{"formula": "hexagonal CrRh3", "sg": "No. 194", "xc": "r2SCAN", "formation energy [eV/atom]": -0.12}